v2-sregTM run on Sr2MgZn, (110) surface slab, ~8 Å thick (remark: doubtful) finished: density of electronic states g(E) within roughly 0.2 eV on either side of the Fermi level = 1.134 states/eV per atom
rev-vdW-DF2 run on MnS2 (P63mc, hexagonal), two-dimensional structure, 1L nanosheet finished: density of electronic states g(E) within roughly 0.2 eV on either side of the Fermi level = 0.403 states/eV per atom, near-EF spin polarization = -30.03 %, largest atomic spin magnetic moment = 2.704 Bohr magnetons
HSE06 hybrid DFT run on Nb2Se (C2/m), (100) surface, 6.9 Å film (remark: doubtful) finished: density of electronic states g(E) within roughly 0.2 eV on either side of the Fermi level = 0.486 states/eV per atom
r2SCAN meta-GGA run on YRhAu2 (I4/mmm, tetragonal) finished: density of electronic states g(E) within roughly 0.2 eV on either side of the Fermi level = 0.294 states/eV per atom, mean Fermi velocity ⟨vF⟩ = 5.111 10⁵ m/s
OFR2 run on Hf8Al (I4/mmm, tetragonal) finished: density of electronic states g(E) within roughly 0.2 eV on either side of the Fermi level = 0.951 states/eV per atom
HSE06 hybrid DFT run on AgAuSn (F-43m), (110) surface, 13.6 Å film finished: density of electronic states g(E) within roughly 0.2 eV on either side of the Fermi level = 0.376 states/eV per atom
r2SCAN meta-GGA run on LaRhP (I41md, tetragonal), (110) facet, d_slab = 7.2 Å finished: density of electronic states g(E) within roughly 0.2 eV on either side of the Fermi level = 0.451 states/eV per atom
r2SCAN meta-GGA run on TiAl (Pmma), (010) surface, 9.7 Å film finished: density of electronic states g(E) within roughly 0.2 eV on either side of the Fermi level = 1.062 states/eV per atom
DFT (PBEsol) run on RuFeSi (Cmcm, orthorhombic), (100) facet, d_slab = 3.8 Å (remark: doubtful) finished: density of electronic states g(E) within roughly 0.2 eV on either side of the Fermi level = 1.242 states/eV per atom
HSE06 hybrid DFT run on Pt4GaSn (P4/mmm, tetragonal), (101) facet, d_slab = 6.8 Å (remark: doubtful) finished: density of electronic states g(E) within roughly 0.2 eV on either side of the Fermi level = 0.285 states/eV per atom
LDA (VWN) run on PdAu2Al6 (Immm, orthorhombic), (001) facet, d_slab = 19.0 Å finished: density of electronic states g(E) within roughly 0.2 eV on either side of the Fermi level = 0.414 states/eV per atom
TM run on MgIrZn2 (I-4m2, tetragonal) finished: density of electronic states g(E) within roughly 0.2 eV on either side of the Fermi level = 0.353 states/eV per atom, mean Fermi velocity ⟨vF⟩ = 6.461 10⁵ m/s
HISS run on Zr2Sn (I4/mcm, tetragonal), (101) facet, d_slab = 8.7 Å finished: density of electronic states g(E) within roughly 0.2 eV on either side of the Fermi level = 0.488 states/eV per atom
DFT-LDA run on NpRu2Si2 (I4/mmm, tetragonal), (100) facet, d_slab = 4.1 Å finished: density of electronic states g(E) within roughly 0.2 eV on either side of the Fermi level = 2.267 states/eV per atom, near-EF spin polarization = 73.32 %
HSE06 hybrid DFT run on Mo2CrRuN4 (P3m1, trigonal), (11-20) facet, d_slab = 7.0 Å finished: density of electronic states g(E) within roughly 0.2 eV on either side of the Fermi level = 0.324 states/eV per atom
r²SCAN+rVV10 run on Pd2Si (P4/nmm, tetragonal), (100) facet, d_slab = 9.3 Å finished: density of electronic states g(E) within roughly 0.2 eV on either side of the Fermi level = 0.266 states/eV per atom
HISS run on La2RhPdGe4 (Amm2), (110) surface, 6.2 Å film finished: density of electronic states g(E) within roughly 0.2 eV on either side of the Fermi level = 0.320 states/eV per atom
r2SCAN meta-GGA run on NbRu3 (I4/mmm, tetragonal), (100) facet, d_slab = 7.7 Å finished: density of electronic states g(E) within roughly 0.2 eV on either side of the Fermi level = 1.078 states/eV per atom
HISS run on Mg2Zn3Al2, (010) surface slab, ~10 Å thick, indexed on the ordered crystal's axes, outermost Mg replaced by Cd finished: density of electronic states g(E) within roughly 0.2 eV on either side of the Fermi level = 0.374 states/eV per atom
r²SCAN+SOC run on DyCuSb2 (P4/nmm, tetragonal) finished: density of electronic states g(E) within roughly 0.2 eV on either side of the Fermi level = 0.749 states/eV per atom, largest atomic spin magnetic moment = 4.499 Bohr magnetons, maximum absolute local orbital moment = 0.853 Bohr magnetons
r2SCAN meta-GGA run on SrAg2In5, (010) film, about 12 Å thick (on the ordered crystal's own axes), with Tl for the outermost In (remark: doubtful) finished: density of electronic states g(E) within roughly 0.2 eV on either side of the Fermi level = 0.453 states/eV per atom
r2SCAN meta-GGA run on TiAuAl, (11-20) surface slab, ~11 Å thick finished: density of electronic states g(E) within roughly 0.2 eV on either side of the Fermi level = 0.951 states/eV per atom
HSE06 hybrid DFT run on FePt4Pd, (101) surface slab, ~11 Å thick, outermost Pt replaced by Co finished: density of electronic states g(E) within roughly 0.2 eV on either side of the Fermi level = 0.395 states/eV per atom, near-EF spin polarization = -33.36 %, largest atomic spin magnetic moment = 3.532 Bohr magnetons
HSE06 hybrid DFT run on RhCuSe4 (P2/m, monoclinic), (100) facet, d_slab = 9.6 Å finished: density of electronic states g(E) within roughly 0.2 eV on either side of the Fermi level = 0.358 states/eV per atom